Simulation summary

crystal & system & functional & remark & outward E$_{kin}$ of InF after escape (estimate for 13.1 eV recoil) [eV] \\
\hline
initially bare amorphous InGaZnO4, then modified (O replaced by 2 F: 0.9 per nm²) & recoil ejection of InF from the surface, kick along the outward normal to the group InF as a whole with ligands that it shared with its neighbours, which has 3 In-O and 1 F-Ga bonds to the surface and whose In lies 1.10 Å below the highest atom, 1.16 nm² cell at 0 K & r2SCAN molecular dynamics & not checked against measurements; a learned potential made the glass & 0.46 \\